Simulation summary

HfZrRu2P2 (P-4m2) by PBEsol → lowest q = 0 optical phonon frequency ν_opt (minus sign if imaginary) 56.31 cm-1
HfZrPt2Ga4 (Amm2), at 8 GPa by PBEsol → lowest q = 0 optical phonon frequency ν_opt (minus sign if imaginary) 83.52 cm-1